* BCl3 adsorbed on clean zinc-blende ZnS(110), non-dissociative adsorption, θ = 0.82 nm⁻²: r2SCAN+rVV10 shortest bond from adsorbate Cl to surface Zn 2.56 Å, shortest bond from adsorbate B to surface S 1.99 Å, largest change in B-Cl bond length on adsorption 0.138 Å